formula & space group & system & method & remark & result \\
\hline
Ca2Si3 & C2/m & - & MS-B86bl & doubtful & near-Fermi-level density of states (DOS, window half-width ≈ 0.2 eV) 0.364 states/eV per atom \\
AlLaZnIn2 & I-4m2 & - & HSE06 & - & near-Fermi-level density of states (DOS, window half-width ≈ 0.2 eV) 0.242 states/eV per atom \\
HgAuBi2As2 & Pm & - & AM05 & doubtful & near-Fermi-level density of states (DOS, window half-width ≈ 0.2 eV) 0.378 states/eV per atom \\
TiVMo2O6 & R3 & +3.6% biaxial strain in the (0001) plane, other dimensions held & GAM & - & near-Fermi-level density of states (DOS, window half-width ≈ 0.2 eV) 0.450 states/eV per atom; spin polarization P close to the Fermi level 53.43 %; highest spin magnetic moment among all atomic sites 1.810 μ_B \\
HfZr$_2$TaN$_4$ & P2/m & - & PBEsol & - & near-Fermi-level density of states (DOS, window half-width ≈ 0.2 eV) 0.344 states/eV per atom \\
NiCu$_3$Ag$_2$ & P-3m1 & - & PBEsol & - & near-Fermi-level density of states (DOS, window half-width ≈ 0.2 eV) 0.469 states/eV per atom; polycrystalline shear modulus in the Voigt-Reuss-Hill approximation 52.38 GPa; aggregate Young's modulus Y (VRH) 141.1 GPa; elastic stiffness coefficient c$_{11}$ 242.2 GPa; elastic stiffness coefficient c$_{12}$ 119.0 GPa; elastic stiffness coefficient c$_{13}$ 101.5 GPa \\
MgTiIrZn & F-43m & - & BLYP & - & near-Fermi-level density of states (DOS, window half-width ≈ 0.2 eV) 0.780 states/eV per atom; mean Fermi speed 3.174 10⁵ m/s \\
Nb$_6$VZn & I4/mmm & - & SG4 & - & near-Fermi-level density of states (DOS, window half-width ≈ 0.2 eV) 1.211 states/eV per atom \\